Computed values

With hybrid DFT (HSE06), we obtain for PdSbSe3 in P21/m a computed Eg of 0.0 eV.
With DFT (r2SCAN), we obtain for K3ScOs2O9 in P-3m1 a net spin moment of 0.0 μ_B/atom.